First-principles data

Compound & Space group & System & Method & Remark & WF [eV] \\
\hline
PdTeI & P4$_2$/mmc & (0 0 1)-oriented surface, 8.4 Å thick film & DFT (r2SCAN) & - & 4.74 \\
Ni$_2$PdZr$_2$ & - & (100)-oriented film, film thickness ~10 Å, plane indexed on the ordered lattice, Cu replacing the outermost Ni atoms & DFT-PBEsol & - & 3.66 \\
AlW$_2$ & - & (11-20)-oriented film, film thickness ~13 Å, {110}-oriented with respect to the parent cubic axes, Pt in place of the outermost Al & DFT-PBEsol & - & 5.08 \\
Ga$_2$ZnRuSc$_4$ & R-3m & (10-10)-oriented surface, 5.3 Å thick film & BEEF-vdW & - & 3.66 \\
MgAg3ZnGa & P21/m & (001) surface, 8.9 Å film & WC & doubtful & 3.91 \\
PdIrGe$_2$ & Pmn2$_1$ & (1 0 0)-oriented surface, 7.3 Å thick film & hybrid DFT (HSE06) & - & 4.66 \\
Hf2CrSi2 & P4/mbm & (100) surface, 16.0 Å film & SOGGA & - & 3.81 \\
Ta3WMo & C2/m & (110) surface, 8.6 Å film & BEEF-vdW & - & 4.47 \\
AuRu$_4$Sc$_5$ & P4/mmm & (1 1 0)-oriented surface, 9.1 Å thick film & DFT (r2SCAN) & - & 4.02 \\
TiSc$_2$As$_3$ & I4/mmm & (1 1 0)-oriented surface, 5.3 Å thick film & MVS & - & 4.04 \\
Al$_5$Zn$_2$Sr & Immm & (0 1 0)-oriented surface, 7.3 Å thick film & DFT (r2SCAN) & - & 3.90 \\
Hf3Se4 & C2/m & (110) surface, 13.7 Å film & rev-vdW-DF2 & - & 4.36 \\
Ga$_3$FeNb$_2$ & P6$_3$/mmc & (10-10)-oriented surface, 4.4 Å thick film & HISS & - & 4.06 \\
AlHf$_2$Si$_2$ & Immm & (1 0 0)-oriented surface, 9.6 Å thick film & DFT (r2SCAN) & - & 4.40 \\
NiScLaP$_2$ & P6$_3$mc & (10-10)-oriented surface, 10.4 Å thick film & HISS+SOC & doubtful: this k-mesh is coarse for a metal & 3.35 \\
TiCo2Si & Fm-3m & (110) surface, 4.0 Å film & DFT (r2SCAN) & - & 4.18 \\
Co5Pt4 & I4/mmm & (110) surface, 11.1 Å film & DFT (r2SCAN) & - & 5.03 \\
PtRhScY & P4mm & (1 1 0)-oriented surface, 4.7 Å thick film & DFT-PBEsol & - & 3.42 \\
nickel diselenide (NiSe$_2$) & P-3m1 & nanosheet, 3-layer-thick film & HISS & doubtful: this k-mesh is coarse for a metal & 5.22 \\
Ti$_3$Sb & Pm-3m & (1 1 1)-oriented surface, 9.5 Å thick film & DFT-PBEsol & - & 4.17 \\
MoTiC$_2$ & R-3m & (10-10)-oriented surface, 4.4 Å thick film & N12-SX & - & 4.28 \\
Rh3Sn & I4/mmm & (100) surface, 5.9 Å film & DFT (r2SCAN) & - & 4.71 \\
GaNi$_2$Ti$_2$ & P4/mbm & (1 0 1)-oriented surface, 9.6 Å thick film & DFT (LDA) & - & 3.71 \\
Mo$_8$W & I4/mmm & (1 0 1)-oriented surface, 8.9 Å thick film & r2SCAN+SOC & - & 3.84 \\